Computed values

Formula  Space group  Theory  IPA birefringence Δn(0) in the static limit  Static refractive index in the independent-particle approximation
Ta2V4O9  P-3c1  r2SCAN+U with independent particles and r2SCAN+U's gap, at long wavelengths  0.123  2.56
Si3O2F6  C2/c  r2SCAN with independent particles and HSE06's gap, at long wavelengths  0.269  1.47
SmCuO3  Pnma  r2SCAN+U with independent particles and r2SCAN+U's gap, at long wavelengths  0.575  3.10